Simulation summary

With PET-OMat-S (machine-learned potential), we obtain for PdCo3Ge4 (Pm, #6) a bulk modulus B0 of 145 GPa.
Calculations on Ca2Ga2O5 (Ima2, #46) (in the Ca2In2O5 lattice) with PW91 yield a theoretical smallest valence-to-conduction band gap at the same k-point of 1.252 eV.